{"formula": "clean TiN(100) surface", "case": "surface Ti atom (bonded to 5 N, and to Cl of the adsorbate; 0.1 Å above the adsorbate-free surface's top heavy atom) beside the adsorbed product of the step HfCl4 → HfCl3* + Cl*, θ = 0.86 nm⁻²", "xc": "RPBE ΔSCF on r2SCAN+rVV10 geometries", "remark": "its lab check passed, but had no case like this; the program warned about the relaxation's electronic state; its calibration, in a metal, may not carry over; the product may have lower forms", "Ti 2p3/2 binding energy (referenced to the Fermi level, calibrated to one measured line) [eV]": 455.20}